DFT results

Task: estimate the r²SCAN with HSE06 band edges result for Al_Sn in In2P4SnZn [I-42m].
Answer: E(0/-) - E_VBM 0.03 eV and E_CBM - E(0/-) 1.42 eV

Task: estimate the r²SCAN with HSE06 band edges result for N_S in Cu2HgIn2S5 [Cm] (site 2a at 0.29 0 0.53).
Answer: E(0/-) - E_VBM 0.03 eV and E_CBM - E(0/-) 0.72 eV